crystal	symmetry	system	functional	remark	result	observed
amorphous SiO2 with 4.1 OH per nm²	-	reaction O-[C8H11O2Si]* + Hf(NMe2)4 → O-Hf(NMe2)3* + [C8H11O2Si]NMe2 (Hf(NMe2)4 = tetrakis(dimethylamido)hafnium) at a full inhibitor layer of trimethoxy(phenyl)silane (bound by SiPh(OMe)3 + H* → SiC8H11O2* + CH4O; 2.1 per nm²), less one molecule per cell,, 1.45 nm² cell, gas at 10 Pa	transition-state theory on optB88-vdW//r2SCAN+rVV10	not checked against measurements; from a constrained structure, not a true saddle; one patch of a glass that a learned potential made; the reference layer relaxed to a lower form; the slab has a lower form; with estimated vibrations	log10(k/s⁻¹) from the adsorbed state at 250 °C -0.3	-
CH<sub>2</sub>CHCH<sub>2</sub>(ads) → CH<sub>2</sub>CCH<sub>2</sub>(ads) + H(ads) on the Ir(111) surface	-	-	optB88-vdW//rev-vdW-DF2	not checked against measurements	ΔE<sub>rxn</sub> (species adsorbed separately) 0.02 eV	-
wurtzite AlN	P63mc	Ni on Al's site, net spin 2 μB at charge +1 and 3 μB at charge 0	HISS	this method missed its lab check	E(1+/0) - E<sub>VBM</sub> 0.41 eV; E<sub>CBM</sub> - E(1+/0) 6.21 eV	-
fully strained (unrelaxed in-plane) epitaxial Fe layer on Ru(0001)	-	-	r2SCAN+rVV10	this method missed its lab check on wetting	differential formation energy per atom of monolayer 1, unstrained bulk metal reference (wetting if negative) 0.10 eV; incremental formation energy per atom of layer 2 vs. unstrained bulk metal -0.04 eV; incremental formation energy per atom of layer 3 vs. unstrained bulk metal 0.15 eV; γ(1 ML/substrate) − γ(bare substrate), with μ<sub>metal</sub> = E<sub>bulk</sub> 0.25 J/m²; monolayer binding energy per adatom, relative to atoms in vacuum, for the first ML (> 0 if bound) 4.79 eV; ΔE<sub>bury</sub> per atom (first ML beneath one substrate layer) 0.19 eV	-
aqueous-phase reaction between HF and GeHF(GeH<sub>3</sub>)<sub>2</sub> forming GeF<sub>2</sub>(GeH<sub>3</sub>)<sub>2</sub> and H<sub>2</sub>	-	1 mol dm⁻³ in pure water, undissociated forms, no explicit solvent	ωB97M-V/SMD//B3LYP-D4	checked against only a few measurements; the continuum hydrates HF too weakly	ΔG of reaction (25 °C) -46.9 kJ mol⁻¹; ΔE<sub>elec</sub> of reaction -43.3 kJ mol⁻¹	-
a 4-atom Bi cluster on bare tetragonal W2N(001), of the β-Mo2N type	-	lowest form found, unreacted with the surface	GGA-PBEsol	the same calculation in r2SCAN+rVV10 missed its lab check; the surface is metastable, as it has a lower form	cluster binding energy per atom vs. separated adatoms on the surface (positive = bound) -0.54 eV; dissociation energy for loss of one atom as an isolated adatom -0.47 eV; average binding energy per atom of the supported cluster, free-atom reference (positive = bound) 4.26 eV	-
diamond cubic Si	No. 227	interstitial titanium atom, global-minimum configuration found for each charge state	r²SCAN	-	E(1+/0) - E<sub>VBM</sub> 0.70 eV; pressure coefficient of ε(+1/0) − E<sub>V</sub> -20 meV/GPa; pressure coefficient of the (+1/0) transition level relative to the conduction band, as depth below the CBM 2 meV/GPa	Si (Fd-3m): defect level above the valence band = 0.89 eV (for Ti, donor (0/+), interstitial)
hydroxylated (0001) surface of wurtzite ZnO with 5.6 bridging OH groups per nm²	-	B atom (in BCl; bonded to Cl, and to 2 O of the surface) of reacted BCl3 (split into BCl (on O) and 2 × Cl (on Zn)), surface coverage 0.92 nm⁻²	HSE06 ΔSCF on r2SCAN+rVV10 geometries	not checked against measurements; the slab has an unscreened polarization field; other products may be lower	ΔBE(B 1s) vs. gas-phase BCl<sub>3</sub> (reference B bonded to 3 Cl) -4.27 eV	-
H<sub>3</sub>O⁺-mediated Sc–O bond hydrolysis in Sc(OH)<sub>2</sub>(H<sub>2</sub>O)–OSc(OH)<sub>2</sub>(H<sub>2</sub>O) (Sc<sub>2</sub>O<sub>3</sub> cluster model) in aqueous solution	-	3 additional explicit water molecules, 1 M etchant, hydrolysis	PBE0-D3(BJ)/SMD//B3LYP-D4	this method missed its lab check; includes the metal's uptake of water; the metal may hold too few waters; forms with a further bridge, which can be much lower, were left out	free energy of the pre-reaction complex with respect to the isolated reactants at 25 °C -98.0 kJ mol⁻¹; free energy change from the separate reactants to the Sc-O bond-breaking transition state at 25 °C -45.6 kJ mol⁻¹; ΔG of the product complex vs. separated reactants (25 °C) -55.9 kJ mol⁻¹	-
clean TiN(100)	-	reaction Mo(PhEt)2 → C16H19Mo* + H* (by C-H scission, on the surface's metal atoms; Mo(PhEt)2 = bis(ethylbenzene)molybdenum) at a full inhibitor layer of butylphosphonic acid (bound by BuPO3H2 → PC4H10O3* + ½ H2; 5.6 per nm²), 1.78 nm² surface unit cell, gas-phase pressure of 10 Pa	transition-state theory on r2SCAN+rVV10	not checked against measurements; a surface atom is drawn up, over an unknown barrier; from a constrained structure, not a true saddle; its electronic state is in doubt; the final products' energy is unknown; with estimated vibrations	log10 of the site-normalized net reaction rate in s⁻¹ at 150 °C, with competing channels neglected -97.1; log10 of the site-normalized net reaction rate in s⁻¹ at 250 °C, with competing channels neglected -78.9; log10 of the site-normalized net reaction rate in s⁻¹ at 350 °C, with competing channels neglected -66.5	-
the reaction CH3CH(CH3)CH(CH3)CH3* → CH3CH(CH3)C(CH3)CH3* + H* on Ru(10-15)	-	-	harmonic transition-state theory on RPBE//rev-vdW-DF2	the reactant is unbound in this method, so this means little	log10 of the forward rate constant in s⁻¹ at 200 °C 5.3; log10 of the forward rate constant in s⁻¹ at 300 °C 6.5; log10 of the forward rate constant in s⁻¹ at 400 °C 7.4	-
TiF<sub>4</sub> on fluorinated α-Al<sub>2</sub>O<sub>3</sub>(0001) with 15.3 bridging F/nm²	-	intact molecule, surface coverage 0.73 nm^-2	r2SCAN+rVV10	-	min. nonbonded d(Ti···F), Ti in adsorbate, F in surface 2.95 Å; largest change in Ti–F bond distance upon adsorption 0.006 Å	-
gaseous SbCl2(OSiMe3)	-	-	PBE0-D3(BJ)	-	central-atom-to-ligand Sb-Cl distance 2.358 Å; central-atom-to-ligand Sb-O distance 1.906 Å; IAO partial charge of the central Sb atom 1.23 e; Bader partial charge on the Sb centre 1.75 e	-
baddeleyite (ZrO<sub>2</sub>)	-	carbon-on-oxygen substitution, charge +3, spin 1/2, on the O site with 3 Zr at a mean 2.09 Å, about C1 symmetry, nucleus: O with 4 Zr at 2.14 to 2.32 Å, 2.56 Å from the atom with the most spin	HSE06	-	PAW-sphere p spin population of the atom 0.011 electrons	-
a-Si<sub>3</sub>N<sub>4</sub> with 4.3 NH<sub>2</sub>/nm² and 4.3 NH/nm²	-	reaction [CH3O3S]* + Hf(NMe2)4 → NMe2* + [CH3O3S]Hf(NMe2)3 (Hf(NMe2)4 = tetrakis(dimethylamido)hafnium) at a full inhibitor layer of methanesulfonic acid (bound by MeSO3H + NH2* → CH3SO3* + NH3; 3.4 per nm²), A = 1.16 nm² per cell	HSE06-D3(BJ)//r2SCAN+rVV10	not checked against measurements; its edge-sharing tetrahedra may be unusually reactive; one patch of a glass that a learned potential made; the slab has a lower form	ΔE, separated reactants → adsorbed products -1.36 eV; ΔE<sub>rxn</sub> (separated reactants → separated products) -0.43 eV	-
gas-phase reaction Al(GeH3)Cl2 → AlCl2 + GeH3	-	-	a collision-limit estimate on ωB97M-V//PBE0-D3(BJ)	not checked against measurements	upper bound on log10(k∞/s⁻¹) at 200 °C -14.7; upper bound on log10(k∞/s⁻¹) at 300 °C -9.1; upper bound on log10(k∞/s⁻¹) at 400 °C -5.3	-